Computed values

Crystal & Method & Remark & log10 of the reverse rate coefficient in s⁻¹ per surface site at 300 °C, for unit coverages of the reacting species \\
\hline
NH$_{3}$* + I* -> NH$_{2}$* + HI* step on the Al-terminated θ-CuAl$_{2}$(001) slab & harmonic transition-state theory on optB88-vdW//rev-vdW-DF2 & the same calculation in rev-vdW-DF2 missed its lab check on barriers; the barrier may be too low, as DFT didn't follow the whole path & 8.7 \\